formula  space group  theory  refractive index along the a axis at 589 nm  refractive index at 589 nm for light polarized along b  index of refraction at 589 nm for light polarized perpendicular to the ab-plane
Cs2InTiBr6  C2/m  r2SCAN+U+rVV10 shifted to the HSE06 gap  2.00  2.01  2.16